{"compound": "LiAgSiS3", "space_group": "#20", "system": "P_S", "method": "the study of a defect (r2SCAN, against HSE06's band edges, with one trapped carrier's self-interaction removed)", "ΔHf of the defect at EF = E_VBM + Eg/2 in its most favorable growth limit [eV]": 1.33}
{"compound": "monoclinic double perovskite Sr2YNbO6", "system": "Ar_i", "method": "the study of a defect (r2SCAN, against HSE06's band edges)", "ΔHf of the defect at EF = E_VBM + Eg/2 in its most favorable growth limit [eV]": 5.24, "interstitial formation energy at mid-gap (elemental reference) [eV]": 5.24}
{"compound": "CuHgBe2GaTe5", "space_group": "C2", "system": "interstitial H", "method": "the study of a defect (r2SCAN+rVV10, against HSE06's band edges)", "ΔHf of the defect at EF = E_VBM + Eg/2 in its most favorable growth limit [eV]": 1.75}
{"compound": "AlSiCN", "space_group": "P3m1", "system": "interstitial H", "method": "the study of a defect (r2SCAN+rVV10, against HSE06's band edges)", "ΔHf of the defect at EF = E_VBM + Eg/2 in its most favorable growth limit [eV]": 2.25}